amorphous SiO2 with 4.1 OH/nm², band of the skeletal bend at N bonded to two C and Hf (mixed with the skeletal bend at Hf bonded to N and three O; one mode per cell) at the reacting site after the step (O)2Hf(NEtMe)2* + H2O → (O)2Hf(NEtMe)(OH)* + HNEtMe (earlier: Hf(NEtMe)4 binds at O-H and loses NEtMe as HNEtMe, then the grafted group loses NEtMe as HNEtMe to another O-H), 1.5 nm² cell; DFT (PBEsol) (remark: not checked against measurements; one small patch, and a learned potential made the glass; the product may have lower forms); absolute IR intensity A per cell (E-field perpendicular to the surface) 3.4 km/mol